{"formula": "Ag₂GeS₃", "sg": "Cc, no. 9", "xc": "DFT-r2SCAN", "hydrostatic bulk modulus [GPa]": 54.4}
{"formula": "ZrF₄", "sg": "P2₁/c, no. 14", "xc": "DFT-r2SCAN", "hydrostatic bulk modulus [GPa]": 96.1}
{"formula": "PdRuSrAs₂", "sg": "I4̄m2, no. 119", "xc": "DFT-r2SCAN", "hydrostatic bulk modulus [GPa]": 77.0}
{"formula": "HfZnN₂", "sg": "I4₁/amd, no. 141", "xc": "DFT-r2SCAN", "hydrostatic bulk modulus [GPa]": 162}
{"formula": "Nb2Co3Ni3", "sg": "Pmmm", "xc": "DFT-r2SCAN", "hydrostatic bulk modulus [GPa]": 223}
{"formula": "VSiTe₃", "sg": "P1̄, no. 2", "xc": "r2SCAN+rVV10", "hydrostatic bulk modulus [GPa]": 22.8}
{"formula": "Ru₄TiBa₁₀O₂₀", "sg": "Fmm2, no. 42", "xc": "DFT-r2SCAN", "hydrostatic bulk modulus [GPa]": 112}
{"formula": "antiperovskite Mg₃AsN", "xc": "DFT-r2SCAN", "hydrostatic bulk modulus [GPa]": 95.2}
{"formula": "Cr₂La₃N₆", "sg": "I4/mmm, no. 139", "xc": "DFT-r2SCAN", "hydrostatic bulk modulus [GPa]": 165}
{"formula": "GaBaON", "sg": "Pca2₁, no. 29", "xc": "DFT-r2SCAN", "hydrostatic bulk modulus [GPa]": 92.3}
{"formula": "Er2YbS4", "sg": "Pnma", "xc": "DFT-r2SCAN", "hydrostatic bulk modulus [GPa]": 72.5}
{"formula": "Al₇Mg₅O₁₆", "sg": "P2/m, no. 10", "xc": "DFT-r2SCAN", "hydrostatic bulk modulus [GPa]": 188}
{"formula": "Ga₂Sc₆N", "sg": "Fm3̄m, no. 225", "xc": "DFT-r2SCAN", "hydrostatic bulk modulus [GPa]": 81.4}
{"formula": "RhFe₃O", "sg": "Pm3̄m, no. 221", "xc": "DFT-r2SCAN", "hydrostatic bulk modulus [GPa]": 142}
{"formula": "ZrY", "sg": "Pbcm, no. 57", "xc": "DFT-r2SCAN", "hydrostatic bulk modulus [GPa]": 51.4}
{"formula": "GaInF₄", "sg": "C2/m, no. 12", "xc": "DFT-r2SCAN", "hydrostatic bulk modulus [GPa]": 39.9}
{"formula": "Mo₃HfCs₂O₁₂", "sg": "C2/c, no. 15", "xc": "DFT-r2SCAN", "hydrostatic bulk modulus [GPa]": 21.0}
{"formula": "TiBi₃O₇", "sg": "C222₁, no. 20", "xc": "DFT-r2SCAN", "hydrostatic bulk modulus [GPa]": 122}
{"formula": "In₄Co₃", "sg": "R3̄m, no. 166", "xc": "DFT-r2SCAN", "hydrostatic bulk modulus [GPa]": 81.4}
{"formula": "ZrHfN", "sg": "P3m1, no. 156", "xc": "DFT-r2SCAN", "hydrostatic bulk modulus [GPa]": 166}
{"formula": "In₂Ca₃P₄", "sg": "Pnnm, no. 58", "xc": "DFT-r2SCAN", "hydrostatic bulk modulus [GPa]": 53.0}
{"formula": "Ir₄NiCa₂Ge₃", "sg": "P4̄m2, no. 115", "xc": "DFT-r2SCAN", "hydrostatic bulk modulus [GPa]": 155}
{"formula": "SnPd₂Yb", "sg": "Fm3̄m, no. 225", "xc": "DFT-r2SCAN", "hydrostatic bulk modulus [GPa]": 111}
{"formula": "Hf3Zr3Al2", "sg": "R32", "xc": "DFT-r2SCAN", "hydrostatic bulk modulus [GPa]": 106}